HSE06 run on N dopant at the O site of amorphous Ga-Zn-O with cation ratio Ga:Zn = 2:1, on a host O site, original nearest neighbours Ga (1.80 Å), Ga (1.84 Å) and Zn (2.13 Å) (remark: a learned potential made the glass; not checked against measurements, and a related check on crystals missed; the RPA puts such levels lower in energy; one site in one model) finished: charge-state transition level (-/+) under the CBM = 1.36 eV
r2SCAN on rescaled PBEsol geometries run on Co (cobalt) (P6_3/mmc), unsupported Ø 1.34 nm nanowire with [0001] axial orientation, made, 54-atom repeat unit, axial transport at 300 K (remark: not checked against measurements; a lower magnetic state may have been missed; the k-mesh may miscount a channel) finished: ballistic conductance for a Fermi level shift of -0.2 eV = 17.8 G₀, ballistic conductance for a Fermi level shift of -0.1 eV = 17.5 G₀, ballistic conductance for a Fermi level shift of +0.1 eV = 20.0 G₀, ballistic conductance for a Fermi level shift of +0.2 eV = 20.9 G₀
PBEsol on r2SCAN+rVV10 geometries run on a shorted capacitor of polar (Pca21) Hf0.5Zr0.5O2 (001) between Ta-ended TaN(111) electrodes, 8 cation planes thick, ordered alloy, rock-salt TaN strained to fit the film, abrupt single-domain model, polarization counted from cubic fluorite, with 1/2 N added for each outermost cation at its top interface (remark: not checked against measurements; an electrode reconstructed; such voltages were far off in lab checks, mostly with the wrong sign) finished: Vbi at D = 0 (top electron barrier minus bottom) = -0.41 V
RPBE//r2SCAN+rVV10 run on pristine AlN(11-20), neutral Sn atom on Al's site, periodic cell with a 1.07 nm² cross section (remark: r2SCAN+rVV10 missed its lab check; the reference has a trapped carrier, so it depends on that one's depth) finished: surface segregation energy from the fifth layer, negative if favourable = -3.12 eV, segregation energy from the fifth atomic layer to the second atomic layer (negative if favourable) = -0.71 eV, ΔE_seg from layer 5 to layer 3 (negative = favourable) = -0.54 eV, segregation energy from the fifth atomic layer to the fourth atomic layer (negative if favourable) = -0.13 eV
PBEsol run on OH-terminated α-cristobalite SiO2(101) with 4.9 single Si-OH groups per nm², band of the bend of OH bonded to Si (mixed with the Si-O stretch of OH bonded to Si; bend of OH bonded to Hf and Si; the higher in wavenumber of 2 such; one mode per cell) at the reacting site after the step Hf-O-H* + AlMe3 → Hf-O-AlMe2* + CH4 (earlier: HfCl4 binds at O-H and loses Cl as HCl, then H2O replaces the grafted group's Cl with OH, releasing HCl (three times)), lateral cell size 1.6 nm² (remark: not checked against measurements; the product may have lower forms) finished: surface-normal component of the infrared intensity per cell = 44 km/mol
rev-vdW-DF2 run on Mo(CO)6 adsorbed on the I-precovered (4.8 nm⁻²), Si-terminated (112) surface of tetragonal MoSi2, simulation cell of 1.65 nm² in the surface plane finished: net QTAIM charge on the adsorbate = -0.08 e, work function shift upon adsorption = -0.14 eV, highest unscaled harmonic adsorbate frequency ω_max = 2098 cm-1
r2SCAN+rVV10 run on a free-standing (100) film of 6 cation layers cut from polar orthorhombic (Pca21) HfO2, polar axis c, 1×2 cell, bare, doped with 1 Mg for Hf and 1 O vacancy per 51 Å² cell, dopants in the second cation layer (remark: not checked against measurements; the k-mesh can miss a band edge) finished: ionisation potential of the dopant-side surface = 7.89 eV, ionisation energy of the far face = 7.67 eV, E_vac − E_CBM at the surface near the dopants = 3.58 eV, depth of the conduction band minimum below the vacuum level of the far face = 3.36 eV, calculated energy gap (counting any surface states) = 4.31 eV
LAK on r2SCAN geometries run on amorphous InGaZnO4 of low density (5.24 g/cm³), Ga atom (neighbours O at 1.80, 1.84, 1.85 and 1.91 Å; nearest metal In at 3.11 Å; 3.76 Å from the defect) at interstitial H (charge +1; as a hydroxyl; nearest metals Ga at 2.4 Å, Ga at 2.6 Å, In at 2.8 Å, In at 3.1 Å and Zn at 3.3 Å) (remark: such values missed their lab check; a learned potential made the glass; includes a lasting rearrangement of the glass) finished: ⁷¹Ga quadrupole coupling C_Q (eQV_zz/h) = -14.6 MHz, quadrupole asymmetry parameter η = 0.78
ωB97M-V/SMD//B3LYP-D4 with 12 explicit outer waters run on the aqueous equilibrium [Pb(C2H7O7P2)(H2O)4]⁺ ⇌ [Pb(C2H6O7P2)(H2O)3] + H2O + H⁺, ligand, in any protonation state: 1-hydroxyethane-1,1-diphosphonate (remark: this method missed its lab check; the method's mean absolute error on like measurements is 1.6 log units) finished: ionisation constant pKa at 25 °C = 1.5, standard Gibbs energy of reaction (ΔrG°) at 25 °C = 8.6 kJ mol⁻¹
r2SCAN+rVV10//rev-vdW-DF2 run on reaction Ta(NH3)Cp2* → Ta(NH3)(Cp)* + (Cp)* on N-terminated ε-TaN(10-11) (remark: the same calculation in rev-vdW-DF2 missed its lab check; a much lower path may exist; an earlier saddle may be higher; only an estimate, as no saddle converged) finished: transition-state energy relative to the adsorbed reactant = 1.34 eV
r2SCAN run on Si(111), with one H on each top Si atom, then modified (added HCl: 1.7 per nm²), recoil ejection of H from the surface, kick along the outward normal to the H atom, which has 1 H-Si bond to the surface and is outermost, 1.15 nm² cell at 0 K finished: d(H–Si) for the bond to the surface before the kick = 1.48 Å, Bader partial charge on the recoil hydrogen atom before it is kicked = -0.61 e
r2SCAN run on amorphous Ga-Zn oxide (Ga:Zn = 1:1), Zn atom (with a share of the trapped electrons; neighbours O at 1.93, 2.01 and 2.05 Å; nearest metal Ga at 2.50 Å; 2.74 Å from the defect) at interstitial H (charge -1; as a hydroxyl; nearest metals Zn at 2.4 Å, Zn at 2.4 Å, Zn at 2.6 Å, Zn at 2.7 Å and Zn at 3.2 Å) (remark: not checked against measurements; a learned potential made the glass; metals trap two of the electrons; includes a lasting rearrangement of the glass; without the cell's charged background, about 0.2 eV higher per unit of positive charge; with the core hole its sign may differ) finished: initial-state Zn 1s core-level binding energy shift relative to the Zn average in the defect-free film = 0.12 eV, Zn 1s binding energy shift in the initial-state approximation, relative to the same atom without the defect = 0.68 eV